First-principles data

- Zr3OsB4 (space group Pmmm), element: B: r²SCAN mean screening shift of B 1s -0.15 eV